r2SCAN+rVV10 run on Cs4MgS3 in P-1 finished: density = 3.96 g/cm³, energy above competing phases = 26 meV/atom, cohesive energy = 3.19 eV/atom
r2SCAN run on tetragonal MgAu3 in I4/mmm finished: formation energy = -0.4 eV/atom
r2SCAN+U run on orthorhombic vanadium(V) oxide arsenate in P2_12_12_1 finished: net magnetic moment = 0.0 μB/atom
r2SCAN run on rhombohedral ordered Ga0.5Al0.5F3 in R-3, (10-14) surface plane finished: surface energy = 1.0 J/m2
HSE06 run on Cs2ZnBe2Te4 in Ibam finished: calculated band gap = 2.7 eV
r2SCAN run on tetragonal PrAu2Ga2 in P4/nmm finished: formation energy = -0.7 eV/atom
r2SCAN run on Gd5Si3O12N in P63/m (remark: the magnetic order is undecided) finished: largest atomic moment = 6.89 μB, magnetisation = 0.00 T, lead of parallel spins over the best other order = -1 meV per magnetic atom
r2SCAN run on Y6CdTcSi8O28 in P1 finished: shear modulus = 61 GPa, Young's modulus = 155 GPa
r2SCAN run on YCuSb in P-6m2 finished: bulk modulus = 81 GPa
r2SCAN+rVV10 run on monoclinic ordered Sn0.2Ge0.4Si0.4 in C2 finished: net magnetic moment = 0.0 μB/atom
r2SCAN+rVV10 run on monoclinic RbLa4InTe4 in C2/m finished: density = 5.72 g/cm³, energy above competing phases = 34 meV/atom, cohesive energy = 4.58 eV/atom, states at Fermi level = 0.32 per eV per atom
HSEsol run on triclinic BiTeOF7 in P-1 finished: volume = 17 Å³/atom
r2SCAN run on orthorhombic NiPd2Te2 in Ibam finished: bulk modulus = 97 GPa
r2SCAN run on tetragonal Ba3Zr2O6 in I4/mmm, (105) surface plane finished: work function = 2.5 eV
r2SCAN+rVV10 run on tetragonal CsIn2Al2Sb3Te2 in P-4m2 finished: formation energy = -0.5 eV/atom
a search for hops corrected in HSE06 (with a learned potential, which alone relaxed some or all structures) run on cubic trilithium tantalate in I-43m, ion: Cu, by: interstitial, directions: 1 (remark: here with no correction for the supercell's size) finished: migration barrier for interstitial Cu along the easiest path, by HSE06 = 0.27 eV
r2SCAN run on monoclinic CsMg2(BF4)5 in C2/m finished: density = 2.83 g/cm³, energy above competing phases = 6 meV/atom, cohesive energy = 5.16 eV/atom
r2SCAN+rVV10 run on monoclinic CsScO2 in C2/c finished: shear modulus = 11 GPa, Young's modulus = 29 GPa
r2SCAN run on tetragonal Nb4FeGa in P4/mcc, (210) surface plane finished: surface energy = 2.4 J/m2
r2SCAN run on trigonal ScZr3Mn2Al6 in P3m1 finished: density = 4.66 g/cm³, energy above competing phases = 4 meV/atom, cohesive energy = 4.62 eV/atom, states at Fermi level = 0.46 per eV per atom
r2SCAN run on orthorhombic Ta3Co3GaSiAs in P2_12_12_1 finished: formation energy = -0.5 eV/atom
r2SCAN+D4 run on Bi2Ge3Se6 in R-3m finished: elongation of the equilibrium shape = 1, flatness of the equilibrium shape = 2.52, share of the equilibrium shape on its main form of face = 51 %, mean surface energy of the equilibrium shape = 0.22 J/m², formation energy of a 5 nm particle = -0.221 eV per atom, sphericity of the equilibrium shape = 0.77
HSE06 run on rhombohedral PbMn15S16 in R-3m finished: largest atomic moment = 4.46 μB, magnetisation = 0.10 T, lead of parallel spins over the best other order = -59.5 meV per magnetic atom
HSE06, with the vacuum from r2SCAN+rVV10 run on defect chalcopyrite zinc indium telluride, (110) surface plane finished: ionisation energy by HSE06 = 6.31 eV, electron affinity by HSE06 = 4.58 eV